Calculated properties

When Eu(OH)I [C2/m, monoclinic] is calculated with r²SCAN, the electron effective mass m* is 0.32 mₑ.
When BaLaAgSe3 [Cmcm, orthorhombic] is calculated with r2SCAN+rVV10, the electron effective mass m* is 0.78 mₑ.
When Fr2YInBr6 [Fm-3m, cubic] is calculated with r2SCAN+rVV10, the electron effective mass m* is 0.80 mₑ.
When K2Li4BiSb [Pmm2, orthorhombic] is calculated with r2SCAN+rVV10, the electron effective mass m* is 0.24 mₑ.
We ran r²SCAN on Cu2CdSiTeS3 [Cm, monoclinic] and found that its electron effective mass m* is 0.22 mₑ.
When Rb2Ti3O7 [P21/m, monoclinic] is calculated with r²SCAN, the electron effective mass m* is 4.70 mₑ.
We ran r²SCAN on Lu2MoO6 [C2/c, monoclinic] and found that its electron effective mass m* is 8.60 mₑ.
When AgIn3As2S2 [P-4m2, tetragonal] is calculated with r2SCAN+rVV10, the electron effective mass m* is 0.05 mₑ.
When C13H7Cl3O2 [P-1, triclinic] is calculated with r2SCAN+rVV10, the electron effective mass m* is 9.80 mₑ.
We ran r²SCAN on SrLaScO4 [I4mm, tetragonal] and found that its electron effective mass m* is 0.77 mₑ.
When BaSiN2 [Pnma, orthorhombic] is calculated with r²SCAN, the electron effective mass m* is 1.00 mₑ.
When Rb2MoO2F4 [Cmc21, orthorhombic] is calculated with r²SCAN, the electron effective mass m* is 44.00 mₑ.
When Sr2ZnSe3 [Pnma, orthorhombic] is calculated with r2SCAN+rVV10, the electron effective mass m* is 0.38 mₑ.
We ran r2SCAN+U on LaCeO2Cl2 [P4mm, tetragonal] and found that its electron effective mass m* is 2.00 mₑ.
We ran r2SCAN+rVV10 on GeSCl [Cm, monoclinic] and found that its electron effective mass m* is 0.50 mₑ.
When Li4Y3PuTe8 [R-3m, rhombohedral] is calculated with r2SCAN+rVV10, the electron effective mass m* is 6.10 mₑ.
When Cs2RbSmF6 [P21/c, monoclinic] is calculated with r²SCAN, the electron effective mass m* is 0.50 mₑ.
We ran r²SCAN on BaBi2Mo4O16 [C2/c, monoclinic] and found that its electron effective mass m* is 2.90 mₑ.
When Sr2Zn3As2O2 [I4/mmm, tetragonal] is calculated with r²SCAN, the electron effective mass m* is 0.25 mₑ.
When TlErMo2O8 [P-3m1] is calculated with r²SCAN, the electron effective mass m* is 1.70 mₑ.
We ran r²SCAN on GaNbF6 [R-3, rhombohedral] and found that its electron effective mass m* is 7.10 mₑ.
We ran r2SCAN+rVV10 on Y6CoI10 [P-1, triclinic] and found that its electron effective mass m* is 11.00 mₑ.
We ran r²SCAN on Sc6IrO12 [R-3] and found that its electron effective mass m* is 33.00 mₑ.
We ran r2SCAN+rVV10 on CsRbAu4P2 [I-4m2] and found that its electron effective mass m* is 0.26 mₑ.